{"formula": "RuCoNi2PtAl5", "sg": "Amm2", "xc": "DFT (PBEsol)", "remark": "doubtful: it includes the strain energy of another functional's geometry", "enthalpy of mixing ΔH_mix from the Amm2 end members RuCoNi3Al5 and RuCoPt3Al5 [meV/atom]": 0.246}